Computed values

compound & symmetry & method & result \\
\hline
HfPd4Au5 & P-1 & r²SCAN & density of states at the Fermi level with spin-orbit coupling 0.35 per eV per atom \\
W$_2$MoAl & P4$_2$/mmc & r²SCAN & real part of the dielectric function at 633 nm 7.5; imaginary dielectric function ε$_2$(633 nm) 30 \\
EuHAt & P4/nmm & r2SCAN+rVV10 & ΔE$_{hull}$ 0.0 meV atom⁻¹; density ρ 7.62 g/cm3; spin-orbit-corrected formation energy per atom -1.132 eV/atom \\
MgNi$_2$Bi$_4$ & Cmcm & r2SCAN+rVV10 & elastic constant C$_{11}$ 104 GPa; elastic constant C$_{12}$ 23.5 GPa; elastic constant C$_{13}$ 21.8 GPa; elastic constant C$_{22}$ 102 GPa; elastic constant C$_{23}$ 21.6 GPa; elastic constant C$_{33}$ 56.1 GPa \\
quaternary Heusler MnCoNiGa & - & r2SCAN+SOC & orbital moment per Mn atom (M ∥ a) 0.010 Bohr magnetons; orbital moment per Co atom (M ∥ a) 0.036 Bohr magnetons; orbital moment per Ni atom (M ∥ a) 0.022 Bohr magnetons \\
Sr$_2$IrP & P2$_1$/m & r2SCAN+rVV10 & mean Bader effective charge Q$_B$ of Sr 1.32 e; mean Bader effective charge Q$_B$ of Ir -1.50 e; mean Bader effective charge Q$_B$ of P -1.13 e \\
Na$_3$LiCuTeO$_6$ & C2 & r²SCAN & size of the spin moment per copper atom with spin-orbit interaction included 0.67 Bohr magnetons; net spin magnetic moment including spin–orbit interaction 1.00 μB per formula unit \\
BaP$_4$O$_{11}$ & P2$_1$/c & r²SCAN & conduction-band effective mass 0.60 m_e \\